First-principles data

At the r²SCAN-L level, Cu4Si5S8 in I-4m2 (element: Si) shows a mean shielding of ²⁹Si of 325 ppm and a spread of ²⁹Si's shielding between its sites of 74 ppm.